zircon-type HfSiO<sub>4</sub>, La incorporated on the Hf sublattice paired with Y incorporated on the Hf sublattice, most stable configuration of each charge state | DFT-HSE06 (remark: the supercell may bias an open shell's anisotropy; not checked against measurements) | ΔE<sub>f</sub> (q = 0) at a hydrostatic volume change ΔV/V<sub>0</sub> = -1.5% 590 meV | ΔE<sub>f</sub> (q = 0) at a hydrostatic volume change ΔV/V<sub>0</sub> = +1.5% -587 meV | change in defect formation energy at -2% biaxial strain in the (001) plane for charge state 0 905 meV | change in defect formation energy at +2% biaxial strain in the (001) plane for charge state 0 -863 meV | formation energy at -1% strain under [100] uniaxial stress relative to the unstrained crystal, charge state 0, energetically most favourable orientation 210 meV | formation energy at +1% strain under [100] uniaxial stress relative to the unstrained crystal, charge state 0, energetically most favourable orientation -221 meV